First-principles data

L12 Ni3Al, nickel-site zinc, 1/24 substitution by HSE06 hybrid DFT (remark: doubtful) → substitution energy 0.60 eV
LaGa2Al2 in I4/mmm, Ba substituting for La, 1 in 9 by DFT (PBEsol) → substitution energy 0.72 eV
La4Ge3 in I-43d, germanium-site silicon, 1/12 substitution by SCAN (remark: doubtful: it includes the strain energy of another functional's geometry) → substitution energy 0.46 eV
SrSnGe in P3m1, tin-site bismuth, 1/9 substitution by r2SCAN meta-GGA (remark: doubtful) → substitution energy 0.64 eV
V5Mo in P-3m1, vanadium-site hafnium (site 1 of 3), 1/30 substitution by r2SCAN meta-GGA → substitution energy 1.01 eV
ZnSiO3 in Ibam, silicon-site antimony, 1/8 substitution by DFT-LDA (remark: doubtful: it includes the strain energy of another functional's geometry) → substitution energy 6.42 eV
Hf3Ti3C2N4 in P3m1, Zr substituting for Hf (site 3 of 3), 1 in 12 by MACE-MPA-0 (machine-learned potential) → substitution energy 0.38 eV
ordered W0.5Mo0.5Se0.5Te1.5, tellurium-site bismuth (site 1 of 3) in a sheet, 1/18 substitution by HSE06 hybrid DFT (remark: doubtful: it includes the strain energy of another functional's geometry) → substitution energy 1.78 eV
PbAt2 in C2/m, Te substituting for At, 1 in 24 by HSE06 hybrid DFT (remark: doubtful: it includes the strain energy of another functional's geometry) → substitution energy 2.22 eV
Y8Sb3Te4 in C2/m, S substituting for Te (site 3 of 3), 1 in 8 by DFT-LDA (remark: doubtful: it includes the strain energy of another functional's geometry) → substitution energy -1.48 eV
ordered Ba0.5Ca0.5Te2 in P4/nbm, calcium-site sodium, 1/8 substitution by r2SCAN meta-GGA → substitution energy 1.87 eV
CaPd2Au4 in I4/mmm, gold-site cadmium, 1/16 substitution by r²SCAN+SOC (remark: doubtful: it includes the strain energy of another functional's geometry) → substitution energy -0.25 eV
NaZr2AsTe2 in R-3m, Ta substituting for Zr, 1 in 8 by r²SCAN+SOC → substitution energy 2.26 eV
hexagonal LiO in P63/mmc, Ta substituting for Li (site 2 of 2), 1 in 16 by SCAN+rVV10 (remark: doubtful: it includes the strain energy of another functional's geometry) → substitution energy -6.60 eV
CaMg5Ga2 in Immm, gallium-site germanium, 1/6 substitution by MS-B86bl (remark: doubtful: it includes the strain energy of another functional's geometry) → substitution energy -0.27 eV
CaRh3Sn2 in P6mm, calcium-site lanthanum, 1/6 substitution by PET-OMat-S (machine-learned potential) → substitution energy -1.07 eV